[MACE-MPA-0 (machine-learned potential)] silicon(IV) oxide (SiO₂) [Pna2₁, no. 33], +1.6% [001] uniaxial strain, lateral dimensions fixed: lowest ω_opt(Γ) (< 0 if imaginary) = 86.44 1/cm
[PET-OMAD-S (machine-learned potential)] GaAl3As4 [P-4m2]: lowest ω_opt(Γ) (< 0 if imaginary) = 69.03 1/cm